First-principles data

compound & symmetry & system & method & remark & result \\
\hline
Ba$_{2}$Pt$_{8}$As & Cm, #8 & neutral antisite As on the Pt sublattice (next to 1 As), relative to the pure elements, supercell of 33 atoms & HSE06 & doubtful: it includes the strain energy of another functional's geometry & E$_{f}$ 0.0 eV \\
HfAgAu$_{7}$ & Fmm2, #42 & - & PBEsol & - & cell volume per atom 17 Å³ per atom \\
Mn$_{2}$ZnC & P6$_{3}$/mmc, #194 & (10$\bar{1}$0) surface, t$_{film}$ = 12.2 Å & HSE06 & doubtful: it includes the strain energy of another functional's geometry & specific surface energy 1.6 J/m^2 \\
CsTlCu$_{2}$Ti$_{2}$Se$_{6}$ & Pm, #6 & - & PBEsol & - & cell volume per atom 24 Å³ per atom \\
RuAgF$_{6}$ & P$\bar{3}$1c, #163 & Ir-for-Ru substitution, 1 out of 6 & r2SCAN & - & M$_{tot}$ per cell 17 μ_B; maximum atom-resolved spin moment 1.790 μ_B \\
chalcopyrite MgSiAs2 & I-42d & Re substituting for Mg, 1 in 16 & r2SCAN & - & cell parameter a 5.881 angstrom; length of lattice vector c 10.78 angstrom; average bond length at the dopant site (4 nearest neighbors) 2.423 angstrom; relative change in volume per atom -0.361 % \\
CaPt$_{3}$B & P$\bar{3}$1m, #162 & neutral Ca self-interstitial, relative to the pure elements, supercell of 30 atoms & PET-OMat-S (machine-learned potential) & - & E$_{f}$ 3.7 eV \\
rhombohedral LaAlO$_{3}$ & R$\bar{3}$c, #167 & W-for-Al substitution, 1 out of 8 & HSE12s & doubtful: differences from other cells or methods may come from unequal k-meshes, smearings or other settings & maximum atom-resolved spin moment 1.549 μ_B \\